Computed values

Crystal & Space group & Case & Method & Remark & Result \\
\hline
fully NH-covered TiN(111), with NH on the N sites that continue the bulk lattice & - & O atom (in C9H21O3Ti; bonded to C and Ti; accepting an H bond from N; one of 3 alike) of the adsorbed product of the step N-H* + Ti(OiPr)4 → N-Ti(OiPr)3* + iPrOH, coverage 1.08 per nm² & r2SCAN on r2SCAN+rVV10 geometries & an idealized termination; the product may have lower forms; the hole is probably overscreened in this small cell & Bader atomic charge q(O) in the core-hole final state, hole charge counted -0.72 e; core-hole-induced increase in the adsorbate's Bader electron count (overestimates CT) 0.57 \\
amorphous SiOCN with 11 at.% H (Si$_{40}$O$_{40}$N$_{18}$C$_{10}$H$_{14}$ model) & - & reaction Si-C + CH3OH → Si-OCH3 + H-C of one molecule with one Si-C bond, at one 1.88 Å bond picked as typical, with the attacked Si bonded to 2 O, 1 N and 1 C, and the leaving C to 2 H and 2 Si at angles of 106°, 106° and 129° to the bond, before the molecule comes & r2SCAN+rVV10 & the glass is a bond-switching model & net Bader charge of the silicon atom under attack 3.11 e; partial charge (Bader) on the leaving C -1.49 e \\
amorphous oxide with a metal composition of In:Ga:Zn = 3:1:2 & - & O atom (bonded to 2 In, 1 Ga and 1 Zn; 3.73 Å from the defect) at an O vacancy (charge 0; the missing O was bonded to 3 In and 1 Ga; nearest metals In at 1.9 Å, In at 2.1 Å, In at 2.3 Å, Ga at 2.9 Å and Zn at 3.3 Å) & DFT-r2SCAN & not checked against measurements; a learned potential made the glass; with the core hole its sign may differ & initial-state O 1s core-level binding energy shift relative to the O average in the defect-free film -0.16 eV; initial-state O 1s core-level binding energy shift relative to the same atom in the defect-free structure 0.01 eV \\
AlOs & No. 221 & Sc atom occupying an Os lattice site (Sc$_{\mathrm{Os}}$) & optB86b-vdW on r2SCAN geometries & not checked against measurements & defect formation energy of dissolved Sc, chemical potentials fixed by bulk Sc and bulk Os 0.02 eV \\
the gas-phase ligand exchange SiBr2(CH3)2 + Al(CH3)3 → SiBr(CH3)3 + Al(CH3)2Br & - & - & transition-state theory with Eckart tunneling on ωB97M-V//ωB97X-D3(BJ) & not checked against measurements & decadic logarithm of the fraction of reactive collisions in the infinite-pressure limit at 100 °C -19.0; decadic logarithm of the fraction of reactive collisions in the infinite-pressure limit at 200 °C -16.3; decadic logarithm of the fraction of reactive collisions in the infinite-pressure limit at 300 °C -14.6; decadic logarithm of the fraction of reactive collisions in the infinite-pressure limit at 400 °C -13.3 \\
dititanium nitride (Ti$_{2}$N) & No. 136 & He trapped at a vacancy of Ti, He next to 3 N & DFT-r2SCAN & not checked against measurements & ZPE-uncorrected E$_{bind}$(He_i–vacancy) with attraction taken as positive 1.91 eV; interstitial He–vacancy binding energy including zero-point energy (positive = attractive) 1.90 eV \\
α-quartz SiO2 & P3221 & F on O's site next to a vacancy of O, net spin 1 μB at charge +2 and 0 μB at charge +1, in a metastable form at charge +1 & DD-r2SCAN & one charge is never the lowest (negative U); the pair isn't bound at some charges; such values missed their lab check & ΔE$_{rel}$ at q = +2, initial geometry q = +1 1.78 eV; S$_{HR}$ in charge state +2, from the geometry of charge state +1 39; ħω_eff, charge state q = +2, along the +2/+1 configuration coordinate 40 meV; ΔE$_{rel}$ at q = +1, initial geometry q = +2 2.00 eV; S$_{HR}$ in charge state +1, from the geometry of charge state +2 56; ħω_eff, charge state q = +1, along the +2/+1 configuration coordinate 31 meV \\
clean Mo(100) surface after addition of 7.6 N/nm² & - & recoil ejection of Mo from the surface, kick along the outward normal to the Mo atom, which has 9 Mo-Mo and 4 Mo-N bonds to the surface and lies 0.35 Å below the highest atom, 0.79 nm² cell at 0 K & DFT-r2SCAN & - & mean length of the Mo-Mo bonds anchoring it to the surface, before the kick 3.04 Å; mean length of its Mo-N bonds to the surface before the kick 2.27 Å; initial Bader charge of the Mo recoil atom 1.02 e; average net atomic charge (Bader) per Mo atom bonded to it before the recoil is applied 0.44 e; average net atomic charge (Bader) per N atom bonded to it before the recoil is applied -1.29 e \\
reaction Ir(cod)(Cp)* → Ir(cyclo[CCH2CH2CHCHCH2CH2CH])(Cp)* + H* on Ir(211) precovered with 7.7 O per nm² & - & 1.82 nm² cell, cod: 1,5-cyclooctadiene & harmonic transition-state theory on RPBE//rev-vdW-DF2 & the barrier may be too high, as the path starts above the reactants' lowest state; the barrier may be too low, as DFT didn't follow the whole path; DFT didn't follow the whole path; may be too fast, as any rise to the separated fragments isn't counted & log10(k$_{f}$/s⁻¹) at 200 °C -8.2; log10(k$_{f}$/s⁻¹) at 300 °C -4.6; log10(k$_{f}$/s⁻¹) at 400 °C -2.0 \\
AlTi$_{2}$C & No. 194 & vacancy-mediated vanadium diffusion, starting from V on Al's site and a vacancy of Al, whose lowest pair has V moved to Ti's site & RPBE on r2SCAN geometries & not checked against measurements; an upper bound; activation energies built on it missed their lab check & in-plane migration barrier, (001) plane 1.08 eV; energy of the highest solute–vacancy exchange transition state above the lowest-energy solute–vacancy pair 0.90 eV \\
interstitial H near the interface of pseudomorphic Ge on Si(001) & - & 6.8 Å into the Si from interface 1, bonded to 2 Si at charge +1, bonded to 1 Si at charge -1 & DFT-HSE06 & one site in one model & net spin polarization N↑ − N↓ in charge state +1 0.00 μ_B; distance from the H atom to its nearest bonded neighbor, Si, in the +1 charge state 1.584 Å; IAO-based partial atomic charge on H at total charge +1 -0.14 e \\
glassy Ga$_{2}$O$_{3}$ & - & O atom (bonded to 3 Ga at 1.85 to 1.95 Å) (the 2nd highest in coupling of 4 such), defect-free, quenched sample 7 & r2SCAN with semicore states & such values missed their lab check; a learned potential made the glass & nuclear quadrupole coupling constant C_Q of ¹⁷O 5.53 MHz \\
fluorinated anatase TiO2(101), with 5.2 terminal F and 5.2 bridging F per nm² & - & etch step *TiF2 + HF(g) → *TiF2-F + H (on 1 O) (HF splitting its H-F bond), 1.16 nm² cell & r2SCAN+rVV10 & - & ZPE(TS) − ZPE(adsorbed reactant) -0.04 eV; ZPE correction to the transition-state energy relative to the separated reactants 0.02 eV; zero-point energy correction to the adsorption energy prior to reaction 0.06 eV; ZPE correction to the reaction energy (separated reactants → product) 0.13 eV \\
amorphous In-Ga-Zn oxide (In:Ga:Zn = 5:1:3) & - & O atom (bonded to 1 In, 1 Ga and 2 Zn; 2.81 Å from the defect) at an O vacancy with one H 2.5 Å away (charge -1; as H on metal; the missing O was bonded to 2 In, 1 Ga and 1 Zn; the metals nearest to the vacant site are In at 1.8 Å, In at 1.9 Å, In at 2.7 Å, In at 3.3 Å and Ga at 3.6 Å) & HSE06 on r2SCAN geometries & such values missed their lab check; a learned potential made the glass; it may ionize in a larger cell; metals trap two of the electrons, and in HSE06 such forms are almost never as stable as charge +1; the sign means little, as η is near 1 & nuclear quadrupole coupling constant C_Q of ¹⁷O -2.42 MHz \\
wurtzite GaN & P63mc & P on N's site next to interstitial Ga, net spin 0 μB at charge +3 and 1 μB at charge +2, in a metastable form at charge +3 & DD-r2SCAN + one-dimensional multiphonon theory with HSE06 coupling & one charge is never the lowest (negative U); the repulsion is overstated; depends on where the coupling is taken; such values missed their lab check badly, and real capture can be far faster & direct nonradiative multiphonon hole capture cross section at T = 300 K, initial charge state +2 8.1e-24 cm² \\
indium gallium oxide (amorphous, 3 In per 1 Ga) & - & In atom (bonded to 5 O; 3.85 Å from the defect) at an O vacancy holding one H (charge -1; as H on metal; the missing O was bonded to 4 In; nearest metals In at 1.7 Å, In at 2.3 Å, In at 2.4 Å, In at 2.7 Å and In at 3.2 Å) & LAK on r2SCAN geometries & such values missed their lab check, which had only other elements; a learned potential made the glass; it may ionize in a larger cell; metals trap two of the electrons, and in HSE06 such forms are almost never as stable as charge +1 & QCC C_Q for In-115 342 MHz \\
alpha-quartz GeO2 & P3121 & Cu on Ge's site & DFT-HSE06 & a further charge may be stable; this method missed its lab check & lower end of the stable charge-state range -2 e \\
4H-SiC(000$\bar{1}$) with one H on each top C atom, after adsorbing 2.0 H per nm² & - & removal of one surface atom as SiH4(g), 0.98 nm² cell & HSE06//r2SCAN+rVV10 & not checked against measurements; a rebuilt layer, which a real surface needn't reach; an upper bound; on the hexagonally stacked one of this polytype's two terraces & minimum removal energy over the sites sampled, any ligands coming from the surface 5.67 eV \\
reaction Ru(cyclo[CCHCHCHCH])(Cp)* → Ru(Cp)* + cyclo[CCHCHCHCH]* on Al/Ru-terminated RuAl(110) & - & - & optB88-vdW//rev-vdW-DF2 & this method puts whole depositions too far uphill; an adsorbate's ring lies on the surface, and has nearly left its metal & ΔE$_{r}$ (each adsorbed species calculated separately) 0.09 eV \\
amorphous oxide with a metal composition of In:Ga:Zn = 4:1:1 & - & O atom (neighbours In at 2.15 Å (which has 4 O), In at 2.22 Å (5 O), In at 2.27 Å (6 O), In at 2.31 Å (6 O); 2.85 Å from the defect) at an O vacancy with one H 2.9 Å away (charge 0; as H on metal; the missing O was bonded to 3 In and 1 Zn; the metals nearest to the vacant site are In at 2.1 Å, In at 2.2 Å, Zn at 2.3 Å, In at 2.3 Å and In at 3.6 Å) & HSE06 on r2SCAN geometries & a learned potential made the glass; it may ionize in a larger cell; this form is never the stable one in HSE06 & N$_{s}$↑ − N$_{s}$↓ in the atom's PAW sphere 0.006 electrons; p component of the local spin magnetization in the PAW sphere 0.047 electrons \\
breaking of the Ga-As bond in a cluster model of GaAs, Ga(OH)$_{2}$(H$_{2}$O)-AsH$_{2}$, on reaction with H$_{3}$PO$_{4}$ in the aqueous phase & - & 3 further explicit waters, etchant at 1 mol/L, a path on which the metal first binds the new group & ωB97M-V/SMD//B3LYP-D4 & this method missed its lab check; includes the metal's uptake of water; the metal may hold too few waters & electronic energy change from separated reactants to the second intermediate, in which the metal has gained a ligand other than water and the bond is still intact -77.4 kJ/mol \\
interstitial Pd in amorphous Ta$_{40}$W$_{35}$Si$_{25}$ & - & relaxed from the largest voids, mean over sites & DFT-r2SCAN & a learned potential made the glass & Q$_{B}$(Pd) at the TS of the lowest-E$_{a}$ hop -1.22 e; QTAIM atomic volume of Pd at the saddle point of the hop with the smallest migration barrier 18.1 Å³; local magnetic moment of Pd at the transition state of the lowest-barrier jump 0 μ_B; shortest interatomic distance to Pd at the saddle point of the minimum-barrier jump 2.31 Å \\
bixbyite indium sesquioxide & No. 206 & vacancy–Si complex (V$_{\mathrm{In}}$–Si$_{\mathrm{In}}$), charge -2, C1 symmetry, local vibrational mode: the highest of 4, mainly a stretch of O-Si & DFT-r2SCAN & its lab check passed, but had no case like this & harmonic wavenumber 919 1/cm; ω$_{harm}$ (defect ²⁸Si → ³⁰Si) 908 1/cm; ¹⁸O-labelled mode wavenumber in the harmonic approximation (label replacing one ¹⁶O at 1.63 Å from the Si of the defect) 890 1/cm \\
gadolinium- and fluorine-doped HfO$_{2}$ in the nonpolar Pbcn o-phase (6.25% of cation sites and 3.12% of anion sites, respectively) & - & stress-free, one quasi-random Hf30Gd2O62F2 cell & DFT-r2SCAN & not checked against measurements & ΔE vs. Pca2_1 33.3 meV per formula unit \\
reaction TiF$_{4}$* + SiCl$_{3}$* → TiF$_{3}$* + SiCl$_{3}$F* on the Si/Ti-terminated Ti$_{5}$Si$_{3}$(0001) surface & - & - & r2SCAN+rVV10//rev-vdW-DF2 & this method puts whole depositions too far uphill; run without spin, with rev-vdW-DF2's change with spin added; the program warned about an electronic state & ΔE$_{r}$ (each adsorbed species calculated separately) 0.50 eV \\
reaction S(O)$_{2}$(OH)(OOH) + SiH(OH)(GeH$_{3}$)$_{2}$ → H$_{2}$SO$_{4}$ + SiH(OH)(GeH$_{3}$)(OGeH$_{3}$) in aqueous solution & - & undissociated molecules at 1 mol/L in pure water, no explicit solvent & r2SCAN-D4/SMD//B3LYP-D4 & checked against only a few measurements & Gibbs free energy of reaction at 25 °C -459.1 kJ/mol \\
corundum (aluminium oxide) & - & La–La complex (La$_{\mathrm{Al}}$–La$_{\mathrm{Al}}$), in its lowest form at each charge & DFT-HSE06 & not checked against measurements & relaxation volume in charge state -1 with the Fermi level at the valence band maximum 38.6 Å³; relaxation volume (charge state -1, electron reservoir at the CBM) 30.4 Å³ \\
the gas-phase ligand exchange ZrH3Cl + BH3 → ZrH4 + BH2Cl & - & - & ωB97X-D3(BJ) & - & d(Zr–H) of the new bond in the first product 1.85 Å; Mayer bond index for the Zr-H bond formed in the first product 0.96; Hirshfeld charge of Zr in the first product 0.73 e \\
gaseous RhI(CO)3 & - & name: tricarbonyliodorhodium & binary-encounter-Bethe (BEB) theory on G0W0 levels//ωB97X-D3(BJ) & not checked against measurements & total electron-impact ionization cross section Q$_{ion}$(70 eV) 20.1 Å²; total electron-impact ionization cross section Q$_{ion}$(100 eV) 19.7 Å²; total electron-impact ionization cross section Q$_{ion}$(200 eV) 16.0 Å²; total electron-impact ionization cross section Q$_{ion}$(500 eV) 9.62 Å²; total electron-impact ionization cross section Q$_{ion}$(1000 eV) 5.90 Å² \\
SiO$_{2}$/Si$_{0.5}$Ge$_{0.5}$(001) strained to Si & - & Si dangling bond (backed by two Si and one Ge, a centre of the Pb family) with added H near the interface, 0.9 Å into the Si0.5Ge0.5 from interface 1 & DFT-r2SCAN & one site in one model; shallow levels aren't counted; a lower structure may be missing & charge state stable throughout the band gap of Si$_{0.5}$Ge$_{0.5}$ 0.00 e \\
interstitial C near the Si(001)/Si$_{4}$O$_{5}$N$_{2}$ interface & - & 0.7 Å into the Si from interface 2, bonded to 1 H + 3 Si at charge +2, bonded to 3 Si at charge -2, Fermi level at the VBM of Si, against graphite & DFT-HSE06 & one site in one model; includes a wider rearrangement of the stack; its rebonding leaves an atom further out short of a bond; not checked against measurements & defect formation energy E$_{f}$ for q = -1 3.45 eV \\
Ge dangling bond backed by two Si and one Ge near the interface of SiO$_{2}$ on relaxed Si$_{0.75}$Ge$_{0.25}$(001) & - & 0.9 Å into the Si0.75Ge0.25 from interface 1, total charge 0, reaction: Ge• + HF → Ge-F + H & HISS & one path at one site in one model; not checked against measurements & energy of the separated products relative to the separated reactants 1.02 eV \\